Calculations on trigonal calcium lanthanum nickel phosphide (CaLaNi2P2) [No. 164] with r²SCAN yield a ⟨ε_2^inter⟩ (800–2500 nm) of 19. Calculations on orthorhombic Ti-Nb-Co compound TiNbCo [No. 63] with r²SCAN yield a Ti 3d partial density of states at the Fermi level per eV per Ti atom of 0.42, a Nb 4d partial density of states at the Fermi level per eV per Nb atom of 0.47 and a Co 3d partial density of states at the Fermi level per eV per Co atom of 0.20.